First-principles data

We ran RPBE on Mn diffusion along the coincidence interface of Cu(111) with Ta-terminated WC-type TaN(0001) (4:3 coincidence cell, rotation angle 30°, TaN strained by -0.6% and -0.6%) (remark: the same calculation in r2SCAN missed its lab check; an idealized interface) and found that its activation energy for migration of the Mn–vacancy pair on Cu sites along [-101] is 0.56 eV and its activation energy for migration of the Mn–vacancy pair on Cu sites along [1-21] is 0.56 eV.
We ran DFT-PBEsol on Mn diffusion along the Σ13 (431)[-111] symmetric tilt grain boundary in fcc Cu (remark: the same calculation in r2SCAN missed its lab check) and found that its activation energy for migration of the Mn–vacancy pair on Cu sites along [-111] is 1.44 eV and its activation energy for migration of the Mn–vacancy pair on Cu sites along [2-57] is 1.44 eV.